First-principles data

Formula	Space group	Case	Theory	Cleavage energy [J/m²]
WSTe	R3m, rhombohedral	two-dimensional (2D) nanosheet, 2-layer slab	PET-OMat-S+D3(BJ) (machine-learned potential)	0.63
HfSSe	C2/m, monoclinic	two-dimensional (2D) nanosheet, 2-layer slab	r²SCAN+D3(BJ)	0.34
MoSSe	Cm, monoclinic	two-dimensional (2D) nanosheet, 1 ML	PBE+D3(BJ)	0.55
lanthanum iodide (LaI2)	I4/mmm, tetragonal	two-dimensional (2D) nanosheet, 3-layer slab	PBE+D3(BJ)	0.35
hafnium titanium sulfide (Hf2TiS6)	C2/m, monoclinic	two-dimensional (2D) nanosheet, 2-layer slab	LDA	0.28
YCBr	C2/m, monoclinic	two-dimensional (2D) nanosheet, 1 ML	vdW-DF-cx	0.25
MnGa2S4	R3m	sheet, 1 layer	PBE+D3(BJ)	0.50
Bi2SSeTe	R3m, rhombohedral	two-dimensional (2D) nanosheet, 1 ML	PBE+D3(BJ)	0.44
SnGeS2Se2	P2/m, monoclinic	two-dimensional (2D) nanosheet, 1 ML	PBE+D3(BJ)	0.37
rhombohedral ZnIn2S4	R3m	sheet, 1 layer	LDA	0.64
1T-TiSe2	P-3m1	sheet, 4 layers	PBE+D2	0.33
Sb4S3Se3	P2/m	sheet, 2 layers	PET-MAD-S 1.6+D3(BJ) (machine-learned potential)	0.33